First-principles data

Formula & Symmetry & System & Method & Result & measured \\
\hline
Pb2Si3Ge5 & I-4m2 & P substituting for Ge (site 1 of 3), 10% P & PBEsol & lattice constant a 4.102 Å; unit-cell parameter c 29.38 Å; average of the 4 shortest interatomic distances from the doping site 2.517 Å; volumetric strain based on volume per atom -0.689 % & - \\
AgInTe$_2$ & Fdd2, #43 & - & r²SCAN & lattice constant a 9.219 Å; lattice constant b 9.221 Å; unit-cell parameter c 12.82 Å; density 5.824 g/cc; mean NN distance 2.801 Å; mean nearest-neighbour (NN) distance of indium for a coordination number of 4 2.820 Å & AgInTe2 (chalcopyrite, I-42d): density = 6.12 g/cm³ (X-ray) \\
Li2Ga & - & (010) film, about 9 Å thick & PBEsol & lattice constant a 4.296 Å; lattice constant b 4.469 Å; mean NN distance 2.689 Å; vertical distance between the top and bottom atoms 8.824 Å & - \\
Ti$_2$GaSeS$_2$ & C2, #5 & - & PBEsol & lattice constant a 7.487 Å; lattice constant b 5.930 Å; unit-cell parameter c 4.644 Å; density 5.263 g/cc; mean NN distance 2.469 Å; β (conventional cell) 109.2 ° & - \\
CdZnO$_2$ & P4/mmm, #123 & - & PBEsol & lattice constant a 3.193 Å; unit-cell parameter c 4.502 Å & - \\
alpha-CdIn$_2$Se$_4$ & - & point defect Na$_\text{Cd}$, +1% (001) epitaxial strain, dopant fraction 1/4 & PBEsol & lattice constant a 5.840 Å; unit-cell parameter c 5.943 Å; average of the 4 shortest interatomic distances from the doping site 2.789 Å; volumetric strain based on volume per atom 1.595 % & - \\
WTiO$_4$ & I$\bar{4}$m2, #119 & - & PBEsol & lattice constant a 3.903 Å; unit-cell parameter c 8.537 Å; density 7.550 g/cc; mean NN distance 1.953 Å; minimum interatomic distance 1.952 Å & - \\
MgSc2S4 & I41/amd & Al substituting for Sc, 1 in 8 & PBEsol & lattice constant a 7.456 Å; unit-cell parameter c 10.51 Å; average of the 6 shortest interatomic distances from the doping site 2.438 Å; volumetric strain based on volume per atom -1.426 % & - \\
hexagonal GaN & - & point defect B$_\text{Ga}$, site fraction 1/18 & PBEsol & lattice constant a 3.147 Å; unit-cell parameter c 5.130 Å; average of the 4 shortest interatomic distances from the doping site 1.654 Å; volumetric strain based on volume per atom -3.193 % & - \\
InAl$_2$As$_3$ & Imm2, #44 & - & PBE & lattice constant a 4.151 Å; lattice constant b 12.45 Å; unit-cell parameter c 5.875 Å; density 4.306 g/cc; mean NN distance 2.505 Å; minimum interatomic distance 2.475 Å & - \\
In3GaP4 & P-43m & - & PBEsol & lattice constant a 5.767 Å; density 4.658 g/cc; mean NN distance 2.443 Å; mean nearest-neighbour (NN) distance of indium for a coordination number of 4 2.536 Å & - \\
WMoSeSTe2 & P3m1 & P substituting for Se, 1 in 4 & rev-vdW-DF2 & lattice constant a 3.392 Å; unit-cell parameter c 13.04 Å; average of the 3 shortest interatomic distances from the doping site 2.411 Å; volumetric strain based on volume per atom -1.540 % & - \\